Computed values

Compound & Symmetry & System & Theory & Remark & Result \\
\hline
vapor-phase conversion of TaCl$_{5}$ and SiH(CH$_{3}$)$_{3}$ into TaHCl$_{4}$ and SiCl(CH$_{3}$)$_{3}$ by exchange of ligands & - & - & r²SCAN-D4//ωB97X-D3(BJ) & not checked against measurements & reaction enthalpy ΔH$_{r}$ (298 K) 11.9 kJ mol⁻¹ \\
a-InGaZnO$_{4}$ model prepared by cooling at 270 K/ps & - & Ga atom (bonded to 4 O at 1.82 to 1.90 Å) (the lower in coupling of 2 such), quenched structure 6, no defects & r²SCAN with semicore states & such values missed their lab check; a learned potential made the glass & ⁷¹Ga quadrupolar coupling constant C_Q -21.1 MHz \\
bare Mo(110) & - & reaction C4H10N* → C4H9* + HN* at a full inhibitor layer of butylamine (bound by BuNH2 → C4H10N* + ½ H2; 5.9 per nm²), 1.54 nm² cell & transition-state theory on r²SCAN+rVV10 & this method missed its lab check on layers' densities and losses; with estimated vibrations & activation energy of the forward reaction from the local Arrhenius slope at 250 °C 1.30 eV; log10 of the forward Arrhenius prefactor in s⁻¹ at 250 °C 13.8; common logarithm of the forward-reaction rate coefficient in s⁻¹ at 250 °C 1.2; log10 of forward reaction events per site per second at 250 °C, disregarding the reverse reaction 1.2 \\
aqueous cleavage of the Hf-O bond of Hf(OH)3-OZr(OH)3 (a cluster model of doped or mixed HfO2) by H2O2 (keeping its O-O bond) & - & plus 3 explicit H2O, etchant conc. 1 M, route beginning with attachment of the incoming group to the metal & r²SCAN-D4/SMD//B3LYP-D4 & this method missed its lab check; includes the metal's uptake of water; the metal may hold too few waters; forms with a further bridge, which can be much lower, were left out & Gibbs free energy of the reactant complex relative to the separated reactants at 25 °C -43.1 kJ mol⁻¹; G(TS1) − G(separated reactants) for Hf–O formation at 25 °C -32.7 kJ mol⁻¹; Gibbs energy change at 25 °C from the separated reactants to the first intermediate (bond uncleaved, metal bearing a new group other than water) -65.5 kJ mol⁻¹; free energy of the hydrogen-transfer transition state TS2 with respect to the isolated reactants at 25 °C -68.9 kJ mol⁻¹; G(INT2) − G(separated reactants) at 25 °C (bond intact, new non-aqua ligand on the metal) -75.7 kJ mol⁻¹; Gibbs free energy at 25 °C of the 3rd activated complex (Hf-O bond making plus 2 hydrogen transfers) minus that of the isolated reactants -71.1 kJ mol⁻¹ \\
zinc blende BN & - & As replacing B (As$_\text{B}$), N$_{defect}$ = 1e20 cm^-3, charge state +2, free-carrier scattering omitted & r²SCAN + T-matrix and Boltzmann transport & this method missed its lab check on dopants that give free carriers; the defect's scattering is probably a little low & phonon thermal conductivity degradation (T = 300 K) 58 %; additional thermal resistivity at room temperature 1.7 m K/kW \\
surface reaction H$_{2}$O* + I* ⟶ HI* + OH* on the Ni(111) slab & - & - & optB88-vdW//rev-vdW-DF2 & not checked against measurements & ΔE$_{rxn}$ (species adsorbed separately) 1.51 eV \\
alpha-BeO & - & F-H pair (F$_\text{O}$–H$_\text{i}$), most stable geometry for each charge state & DD-r²SCAN & the pair may not be bound; not checked against measurements & lowest principal value of the force dipole tensor at defect charge q = +2, Fermi level at the top of the valence band (positive when it dilates the crystal) 4.7 eV; middle of the three eigenvalues of the elastic dipole P, charge state q = +2, Fermi level pinned at the VBM, P > 0 for expansion 6.8 eV; P$_{max}$(q = +2, E$_{F}$ = E$_{VBM}$), largest eigenvalue of the elastic dipole tensor (positive = expansion) 20.7 eV \\
[CH3][N]1[Si]2[N]([CH3])[C]12[CH3] adsorbed on Co(0001) & - & - & r²SCAN+rVV10//rev-vdW-DF2 & the same calculation in rev-vdW-DF2 missed its lab check & formation energy w.r.t. CH$_{4}$(g) + NH$_{3}$(g) + SiH$_{4}$(g) + H$_{2}$(g) 2.92 eV \\
clean (100) surface of TiN & - & Cl atom (bonded to Ti of the surface) of reacted ClF3 (split into Cl (on Ti) and 3 × F (on Ti)), surface concentration Γ = 0.86 nm⁻² & PBEsol ΔSCF on r²SCAN+rVV10 geometries & its lab check passed, but had no case like this; other products may be lower & Cl 2p3/2 core-level binding energy relative to E$_{F}$ (calibrated against one experimental peak) 197.91 eV \\
a-Si$_{3}$N$_{4}$ with 4.3 NH$_{2}$/nm² and 4.3 NH/nm² & - & H2O adsorbed on a full inhibitor layer of trichloro(propyl)silane (bound by Si(nPr)Cl3 + H* → SiC3H7Cl2* + HCl; 2.6 per nm²), 1.16 nm² slab cell, gas phase at 10 Pa & transition-state theory on r²SCAN+rVV10 & this method missed its lab check on layers' densities and losses; one patch of a glass that a learned potential made; the slab has a lower form & log10 of the fractional coverage of physisorbed or chemisorbed intact molecules in equilibrium with the gas at 250 °C, not counting reactions -7.7 \\
sublimation of 1/2 W$_{2}$Cl$_{10}$(s) to WCl$_{5}$(g) & - & molecular lattice, sp. gr. P$\bar{1}$, primitive-cell Z = 1, hypothetical packing borrowed from the Mo congener & r²SCAN-D4//rev-vdW-DF2 & the same calculation in rev-vdW-DF2 missed its lab check on differences between like compounds; the crystal's electronic state is unsure & static sublimation energy without vibrational contributions 92.7 kJ mol⁻¹; Δ$_{sub}$H at 298 K 87.8 kJ mol⁻¹ \\
gaseous Nb(NMe2)2⁺ & - & triplet, cation of: bis(dimethylamido)niobium & ωB97X-D3(BJ) & - & ZPE correction 4.482 eV \\
gaseous TiCl4(OH2) & - & name: aquatetrachlorotitanium & binary-encounter-Bethe (BEB) theory on Hartree-Fock orbitals with an ωB97M-V threshold & not checked against measurements; Hartree-Fock's electronic state may differ from DFT's & maximum of the total ionization cross section σ$_{ion}$(E) for electron collisions 17.2 Å²; energy of the electron-impact ionisation cross-section maximum 75 eV \\
gas-phase reaction AlH2(EtCp) → AlH + EtCpH & - & EtCpH: 1-ethylcyclopentadiene & r²SCAN+rVV10//PBE0-D3(BJ) & not checked against measurements & heat of reaction, ΔH, at 298 K 233.6 kJ mol⁻¹ \\
reaction [NiCl$_{3}$(H$_{2}$O)$_{3}$]⁻(aq) ⇌ [NiCl$_{3}$(OH)(H$_{2}$O)$_{2}$]²⁻(aq) + H⁺(aq) & - & - & ωB97M-V/SMD//B3LYP-D4 with 12 explicit outer waters & this method missed its lab check; the method's mean absolute error on like measurements is 1.6 log units; a species may have a lower form & acid dissociation constant (pKa) at 25 °C 11.9; standard Gibbs energy of reaction (Δ$_{r}$G°) at 25 °C 67.8 kJ mol⁻¹ \\
TiN(001)/m-ZrO$_{2}$(010)/TiN(001) (+5.5 O/nm²) & - & Ti atom (bonded to 1 O at 1.85 Å and 5 N at 2.11 to 2.34 Å; 2.0 Å from the defect's centre; in the electrode's outer plane) at an O vacancy (2.0 Å into the monoclinic ZrO2(010) from the electrode's outer plane) in a stack & r²SCAN ΔSCF & atoms' shifts narrowly missed their lab check; one small model of the interface; includes a wider rearrangement of the stack; atoms move off their sites; the defect has rebonded away from its first site & Ti 2p chemical shift relative to the same atom in the absence of the defect -0.01 eV \\
non-crystalline AlN & - & reaction Al-N + HCl → Al-Cl + H-N of one molecule with one Al-N bond, at one 1.86 Å bond picked for a low transition state and for a low product, with the attacked Al bonded to 4 N, and the leaving N to 4 Al at angles of 86°, 107° and 162° to the bond & r²SCAN on r²SCAN+rVV10 geometries & the same calculation in r2SCAN+rVV10 missed its lab check on reaction energies; a learned potential made the glass; other bonds change too; the search is unsure in glasses with a metal; the molecule falls apart with no barrier; the attacked bond doesn't fully break & reaction energy ΔE referenced to the isolated molecule and the bare glass, negative if favorable -0.38 eV \\
HfSi2 & Cmcm & Si on Hf's site paired with one Hf vacancy & RPBE & the same calculation in r2SCAN missed its lab check on diffusion in compounds; a lower path may exist & migration energy along a 3.19 eV; Q$_{a}$ (E$_{f}$ + E$_{m}$), stoichiometric crystal at 300 °C 5.21 eV; E$_{m}$ along c 3.39 eV; Q∥c (formation plus migration), stoichiometric crystal at 300 °C 5.41 eV; activation energy for c-axis migration, measured from the lowest-lying metastable configuration on the path 3.12 eV \\
amorphous Ga-Zn oxide (Ga:Zn = 1:2) & - & Zn atom (neighbours O at 1.86, 1.92 and 1.95 Å; nearest metal Zn at 2.73 Å; 2.51 Å from the defect) at an O vacancy (charge +2; the missing O was bonded to 4 Zn; nearest metals Zn at 2.1 Å, Zn at 2.4 Å, Zn at 2.5 Å, Zn at 2.9 Å and Ga at 3.0 Å) & HSE06 ΔSCF on r²SCAN geometries & not checked against measurements; a learned potential made the glass; includes a lasting rearrangement of the glass; without the cell's charged background, about 0.2 eV higher per unit of positive charge & ΔE$_{B}$(Zn 2p) with respect to the pristine-film Zn average 0.70 eV \\
In-doped wurtzite AlN with In on 16.7% of cation sites & - & stress-free, Al$_{40}$In$_{8}$N$_{48}$ SQS supercell, one configuration & HSE06 & - & static dielectric constant in the c-plane, strain-clamped 8.31; low-frequency dielectric constant for E ∥ c, clamped cell 9.69 \\
WSi$_{2}$ & I4/mmm & free-standing 0.46 nm diameter [100] nanowire, 4-atom W$_{2}$Si$_{2}$ repeat unit & r2SCAN & this method missed its lab check on elements' work functions; the relaxation wasn't fully converged; magnetic here, unlike the bulk, perhaps spuriously & work function 4.23 eV \\
P21/c monoclinic phase of ZrO$_{2}$ with Gd dopants at 6.25% of cation sites and charge-neutralizing O vacancies at 1.56% of sites & - & film constrained in plane to the (111) net of the polar phase, biaxially strained by +3%, own lowest-energy orientation, alloy modeled by one Zr$_{30}$Gd$_{2}$O$_{63}$ SQS & r²SCAN+rVV10 & - & mean Born charge of gadolinium 3.98 e; mean Born charge of zirconium 5.28 e; mean Born charge of oxygen -2.64 e \\
diamond (C) & - & Ti on a lattice site (Ti$_\text{C}$), charge -1, spin 1/2, about D2d symmetry, nucleus: Ti with 12 C at 1.85 to 2.58 Å, part of the defect and with the most spin & HSE06 & transition-metal guests' couplings missed their lab check; the orbital term is left out, and may be large & titanium-47 axial hyperfine parameter b, defined by A∥ = a + 2b 12.0 MHz \\
amorphous HfO2 with 6.7 OH per nm² & - & reaction O-H* + Hf(NMe2)4 → O-Hf(NMe2)3* + HNMe2 (Hf(NMe2)4 = tetrakis(dimethylamido)hafnium) at a full inhibitor layer of benzenethiol (bound by PhSH + OH* → C6H5S* + H2O; 4.2 per nm²), less one molecule per cell,, 1.19 nm² cell, gas at 10 Pa & transition-state theory on optB88-vdW//r²SCAN+rVV10 & not checked against measurements; a surface atom is drawn up, over an unknown barrier; from a constrained structure, not a true saddle; one patch of a glass that a learned potential made; with estimated vibrations & common logarithm of the forward reaction rate coefficient (per second, from the adsorbed state) at 250 °C -5.0 \\
surface reaction Ta(NH$_{3}$)F$_{4}$* → TaF$_{4}$* + NH$_{3}$* on the N termination of ε-phase TaN(10$\bar{1}$1) & - & - & optB88-vdW//rev-vdW-DF2 & the same calculation in rev-vdW-DF2 missed its lab check; the barrier may be too low, as DFT didn't follow the whole path & activation energy from the adsorbed reactant 0.68 eV \\
HF adsorbed on hydroxylated bixbyite Y$_{2}$O$_{3}$(111) with 3.1 × 10¹⁴ bridging OH per cm² & - & non-dissociative adsorption, θ = 0.52 nm⁻² & r²SCAN+rVV10 & not checked against measurements; at best metastable, as a reacted form is lower in r2SCAN+rVV10; a bond of the surface opens & adsorption energy E$_{ads}$ (negative = exothermic) -0.59 eV \\
electron-induced dipolar dissociation of gaseous ReO$_{2}$Cl into O⁻ and ReOCl⁺ & - & - & B2GP-PLYP-D3(BJ)//ωB97X-D3(BJ) & not checked against measurements & thermochemical threshold at 0 K 14.70 eV \\
amorphous In-Zn oxide (In:Zn = 5:1) & - & In atom (with a share of the trapped electrons; neighbours O at 2.13, 2.28 and 2.31 Å; nearest metal In at 3.19 Å; 3.54 Å from the defect) at interstitial H (charge -1; as a hydroxyl; nearest metals Zn at 2.4 Å, Zn at 2.5 Å, In at 2.7 Å, In at 2.7 Å and In at 3.5 Å) & r²SCAN ΔSCF & not checked against measurements; a learned potential made the glass; it may ionize in a larger cell; metals trap two of the electrons, and in HSE06 such forms are almost never as stable as charge +1; includes a lasting rearrangement of the glass; without the cell's charged background, about 0.2 eV higher per unit of positive charge & ΔE$_{B}$(In 3d) with respect to the pristine-film In average -0.43 eV \\
YSi & Cmcm & Si on Y's site paired with one Y vacancy & RPBE & not checked against measurements & complex binding energy (Y vacancy and Si on Y's site, energy released on pairing) 0.25 eV \\
amorphous In-Ga-Zn oxide (In:Ga:Zn = 1:3:6) & - & O atom (neighbours Ga at 1.90 Å (which has 4 O), Zn at 1.99 Å (4 O), Zn at 2.05 Å (5 O), Zn at 2.21 Å (4 O)), defect-free, quenched sample 3, 1 eV broadening, energy scale calibrated to ZnO's measured peak & LAK with a full core hole on r²SCAN geometries & not checked against measurements; a learned potential made the glass & O K-edge absorption cross section at the 1st of 3 peaks 1.36 Mb; oxygen K-edge photoabsorption cross section at peak 2 of 3 0.62 Mb; maximum cross-section of the 3rd of 3 peaks in the O K-edge absorption spectrum 0.52 Mb \\
Si & - & Au-F pair (Au$_\text{Si}$–F$_\text{i}$), net charge -1, electron spin 1/2, roughly Cs local symmetry & PBEsol on HSE06 geometries & a mean over unlike nuclei or directions; sensitive to the k-mesh & sum of Au atomic spin populations 0.12 electrons; sum of F atomic spin populations 0.01 electrons; sum of Si atomic spin populations 0.87 electrons \\
RuSi & Pm$\bar{3}$m & free-standing 0.62 nm thick (110) film, 3-layer slab & PBEsol on rescaled r²SCAN geometries & - & g(E$_{F}$), electronic density of states per atom at the Fermi level 0.505 states/(eV atom) \\